DFT results

Within PBEsol ΔSCF on r2SCAN+rVV10 geometries, a C atom (in C4H10N; bonded to 2 H, N and C; one of 2 alike) of reacted SiH2(NEt2)2 (split into C4H12NSi (on O) and C4H10N (on Si)) on dried a-SiO2 slab with a free OH coverage of 1.4 nm⁻² and strained Si exposed at the surface (coverage 0.69 per nm²) (remark: not checked against measurements; one small patch, and a learned potential made the glass; the surface is metastable, as it has a lower form; other products may be lower) is found to have a ΔBE C 1s vs. C bonded to 2 H, N and C in SiH2(NEt2)2(g) of 0.02 eV.